{"formula": "Cu2HgSiTe3S", "sg": "Cm", "case": "(010) surface, ending in CuTe over HgSiTeS", "xc": "r2SCAN+rVV10", "outward displacement of the outermost Cu atoms relative to the slab centre [angstrom]": -1.09, "outward displacement of the outermost Te atoms relative to the slab centre [angstrom]": 0.22}
{"formula": "hexagonal lanthanum sesquioxide", "case": "nitrogen-vacancy pair (N_O–V_O)", "xc": "r²SCAN", "remark": "a level of N_O–v_O may be missing", "metastable (5+/4+) charge transition level above the VBM [eV]": 0.38, "metastable (4+/3+) charge transition level above the VBM [eV]": 1.15, "metastable (3+/2+) charge transition level above the VBM [eV]": 0.78}
{"formula": "In5RhLa3", "sg": "P-62m, no. 189", "case": "(In_Rh + Rh_In) defect complex, charge: 0", "xc": "r²SCAN", "swap energy ΔE_swap for two nearby atoms [eV]": 0.60}
{"formula": "Sn3GeTe4", "sg": "P4/mmm, no. 123", "xc": "r2SCAN+rVV10", "formation enthalpy [eV atom⁻¹]": -0.20}
{"formula": "Ba10Al3Ge7", "sg": "P63/mcm", "case": "(10-11) surface, ending in Ba over AlGe and Ba", "xc": "r²SCAN", "tensile surface stress τ averaged over in-plane directions [N/m]": 0.2}
{"formula": "Zn3CdSe4", "sg": "P-4m2, no. 115", "case": "selenium-on-zinc antisite (Se_Zn), 1d site at (0, 0, 0.5)", "xc": "r2SCAN+rVV10 with HSE06 band edges", "(2+/+) charge transition level above the VBM [eV]": 0.16, "(2+/+) charge transition level below the CBM [eV]": 1.95, "(+/0) charge transition level above the VBM [eV]": 0.63, "(+/0) charge transition level below the CBM [eV]": 1.48, "(0/-) charge transition level above the VBM [eV]": 1.69, "(0/-) charge transition level below the CBM [eV]": 0.42}
{"formula": "Ba3CaRu2O9", "sg": "P63/mmc", "case": "(10-10) surface, ending in 2 Ba (out of Ba2Ru2) over 2 O, 2 O, 2 Ru (out of Ba2Ru2) and 4 O, from the bulk band edges", "xc": "HSE06", "conduction band minimum below the vacuum level [eV]": 1.72}
{"formula": "Ni3AuSi6", "sg": "R-3m", "case": "Au and Si on each other's sites, charge: 0", "xc": "r²SCAN", "swap energy ΔE_swap for two nearby atoms [eV]": 1.44}